Ti4Fe5Ga(1 1 0) slab (P4/mmm, tetragonal), 6.2 Å film by PBEsol -> work function 4.65 eV
Ca2LaCu4Ga2 (C2/m, monoclinic) by vdW-DF -> density of states within about 0.4 eV of the Fermi level 0.594 states/eV per atom
La4PtPd3 (Pmm2, orthorhombic), neutral lanthanum monovacancy (next to 3 Pd and 4 Pt), 32-atom cell by r²SCAN -> mean outward shift of the defect site's first shell of neighbours 0.145 Å, largest shift of a host atom 0.279 Å
Cs2RbK2CuSb2 (R-3m, rhombohedral), neutral copper monovacancy, 32-atom cell, from the pure elements by r²SCAN -> formation energy 0.64 eV